Computed values

suspended 5-cation-layer-thick membrane cut parallel to the (011) plane of polar orthorhombic HfO2 (Pmn2_1), indexed with a = 3.4 Å, b = 5.1 Å, c = 3.8 Å, 1 × (adsorbed F⁻ on the P+ face, F_O on the P− face) per 43 Å² cell
functional: r2SCAN+rVV10
remark: the same calculation in HSE06 missed its lab check; it may have no barrier to the lower form; only metastable; the k-mesh can miss a band edge
depth of the bulk valence band maximum below the vacuum level of the positive polar face: 8.55 eV
ionisation potential from the bulk valence band maximum at the negatively polarised face: 8.13 eV